Formula  Space group  Case  Functional  Remark  Result
TaSi2 (tantalum disilicide)  P6_222  Ga diffusion via vacancies, on the Si sublattice, in a pair with one Si vacancy  RPBE on r²SCAN geometries  not checked against measurements; activation energies built on it missed their lab check  migration barrier (within the (001) plane) 0.74 eV; upper bound on the migration barrier (in all three dimensions) 0.86 eV; top of the highest hop in which the guest moves (above the lowest guest-vacancy pair) 0.52 eV
surface reaction SiIN(CH3)2* → N(CH3)2* + SiI* on the Si termination of HfSi(210) indexed with b < c < a  -  -  rev-vdW-DF2  -  N-Si distance in the transition state (breaking bond) 2.83 Å; magnitude of the transition state's imaginary frequency (rigid slab) 76 cm-1; net Bader charge on the adsorbate in the transition state -0.87 e; zero-point correction to the forward barrier -0.05 eV
initially bare Si(111)-(2×2) adatom–rest-atom surface after adsorption of 0.7 HCl per nm²  -  removal of one surface atom as SiCl(g), cell area 1.53 nm²  r²SCAN+rVV10  not checked against measurements; a rebuilt layer, which a real surface needn't reach; an upper bound  removal energy (at the easiest site found, with any ligands taken from the surface) 6.34 eV
a-InZnO (In:Zn = 1:3)  -  O atom (bonded to 1 In and 3 Zn; 3.95 Å from the defect) at interstitial H (charge +1; as a hydroxyl; nearest metals Zn at 2.3 Å, Zn at 2.4 Å, In at 2.6 Å, In at 2.8 Å and In at 2.9 Å)  r²SCAN  such values missed their lab check; a learned potential made the glass  quadrupole coupling C_Q of ¹⁷O 2.01 MHz; field-gradient asymmetry η 0.72
Al(C2H5)Cl2* → Al(C2H5)Cl* + Cl* step on the (101) face of Al/Cu-terminated θ-CuAl2  -  -  r²SCAN+rVV10//rev-vdW-DF2  this method puts whole depositions too far uphill  reaction energy (each species adsorbed separately) 0.02 eV
TiN (titanium nitride)  Fm-3m  brittle cleavage along a (100) sheet of Ru solutes occupying Ti lattice sites, Ru at 2.79 atoms per nm² = 1 per 4 primitive cells of the plane, no net charge, fracture between atomic planes spaced 2.12 Å, Ti+N-terminated on both sides  r²SCAN+rVV10 on r²SCAN geometries  not checked against measurements; may depend on the slab's thickness  change in the relaxed work of separation per Ru atom (its segregation energy from the crystal to the new surface, negative if it embrittles) -0.48 eV; relative change in the relaxed work of separation (from the pure crystal's) -6.0 %; relaxed work of separation (both faces together) 3.36 J/m²
HfO2 etching by aqueous HF2⁻ plus NH4⁺ (cluster Hf(OH)3-OHf(OH)3, Hf-O bond broken)  -  1 M pre-complexed etchant, +3 explicit H2O, new metal-ligand bond forms first  r²SCAN-D4/SMD//B3LYP-D4  this method missed its lab check; no saddle was found, so a constrained structure stands in for it; includes the metal's uptake of water; the metal may hold too few waters; forms with a further bridge, which can be much lower, were left out  Gibbs energy of the first transition state relative to the separated reactants (Hf-F forms, 25 °C) -78.9 kJ/mol
180° domain wall on (010) in polar orthorhombic (Pca21) Hf0.944La0.028Ta0.028O2  -  tetragonal distortion of equal sign in both domains, polar layers at the same height, 1 random configuration, cell size 216 sites  r²SCAN+rVV10  not checked against measurements; its three steps pass no Ta  mean barrier for the wall to move one step, held flat (with oxygen staying in its cation tetrahedron) 78 mJ/m²
[Au(NO3)2]⁻(aq)  -  linear, singlet, ligand bound by 2 O; ligand, in any protonation state: nitrate  ωB97M-V/SMD//B3LYP-D4 with no outer waters  -  HOMO energy -9.573 eV; LUMO energy (may be a diffuse state) 0.500 eV; continuum solvation energy -165.9 kJ/mol; dipole moment (about the center of mass) 4.03 D
O adatom on the Ir(211) surface with an initial CH2CHCH2 areal density of 1.8 nm⁻²  -  A = 1.09 nm²  r²SCAN+rVV10//rev-vdW-DF2  the same calculation in rev-vdW-DF2 missed its lab check on clean surfaces  formation energy (against H2O(g) and H2(g)) -0.07 eV; change in adsorption energy from the clean surface (positive if weaker) 0.16 eV
zinc-blende GaP  F-43m  Ru on Ga's site, charge +1, no free-carrier scattering, 1e20 defects/cm³  HSE06 (partly with r²SCAN force constants) + T-matrix and Boltzmann transport  the same calculation in r2SCAN missed its lab check on dopants that give free carriers; from a small supercell, whose images affect the defect strongly  mean phonon-defect scattering rate from the mass change alone (0.5 THz) 0.0018 ns⁻¹; mean phonon-defect scattering rate from the mass change alone (1 THz) 0.035 ns⁻¹; mean phonon-defect scattering rate from the mass change alone (1.5 THz) 0.25 ns⁻¹; mean phonon-defect scattering rate from the mass change alone (2 THz) 1.5 ns⁻¹; mean phonon-defect scattering rate from the mass change alone (3 THz) 19 ns⁻¹
pair of neutral La and Re atoms in vacuum  -  lowest-lying state found, measured from the free-atom dissociation limit  scalar-relativistic CCSD(T)  not checked against measurements; lacks spin-orbit coupling, which matters here  interaction energy (1.1 Å apart) 196.3 eV; interaction energy (1.2 Å apart) 121.7 eV; interaction energy (1.3 Å apart) 74.99 eV; interaction energy (1.4 Å apart) 45.43 eV; interaction energy (1.5 Å apart) 26.61 eV; interaction energy (1.6 Å apart) 14.68 eV
loss of one H atom from adsorbed HCOOH to the Mo(110) surface, leaving HCOO* and H*, at a PF3 precoverage of 3.6 per nm²  -  A = 1.12 nm²  harmonic transition-state theory on r²SCAN+rVV10//rev-vdW-DF2  the same calculation in rev-vdW-DF2 missed its lab check on clean surfaces' barriers  log10 of the forward rate constant in s⁻¹ (200 °C) 6.8; log10 of the forward rate constant in s⁻¹ (300 °C) 7.9; log10 of the forward rate constant in s⁻¹ (400 °C) 8.8; log10 of the backward rate constant in s⁻¹ (300 °C, per site at unit coverages) -2.9
Si3H8 adsorbed on Si-terminated tetragonal MoSi2(112) precovered with 6.5 Br per nm²  -  1.24 nm² cell  r²SCAN+rVV10//rev-vdW-DF2  the same calculation in rev-vdW-DF2 missed its lab check on clean surfaces; the surface itself rearranges; the layer has a lower arrangement that the search missed  adsorption energy (negative if bound) -0.46 eV; change in adsorption energy from the clean surface (positive if weaker) 0.07 eV
FE Hf0.5Zr0.5O2(001) (Pca2_1) between Si-terminated CoSi2(001) plates with no voltage across them  -  8 cation planes thick, ordered alloy, fluorite-type CoSi2 strained to fit the film, abrupt single-domain model, polarization counted from cubic fluorite, with 1/2 O added and 1/2 H added for each outermost cation at its top interface, at the bottom electrode  LDA on r²SCAN+rVV10 geometries  the same calculation in r2SCAN+rVV10 missed its lab check; the electrode is strained by up to 5.1%; an electrode reconstructed; electrons in the film probably pin an interface's barrier; includes any change in the interface's bonding  change in the electron barrier on polarization switching (pointing away from the electrode minus toward it) -0.21 eV
InSb:Ge (F-43m, N_Ge = 9.0×10²⁰ cm⁻³, 6.25% of Sb sites)  -  periodically repeated neutral impurity, at the pure host's r2SCAN+rVV10 lattice constants, SOC not included  LAK on r²SCAN geometries  the same calculation in HSE06 missed its lab check  rise of the absorption edge (undoped host with as many holes in rigid bands) 0.600 eV; optical effective mass (undoped host with as many holes in rigid bands) 0.405 m_e; unscreened plasma energy (undoped host with as many holes in rigid bands) 1.75 eV